Formula, Space group, Functional, Bulk modulus [GPa]
Sc4AuCu2Zn intermetallic, "R-3m, #166", DFT (PBEsol), 99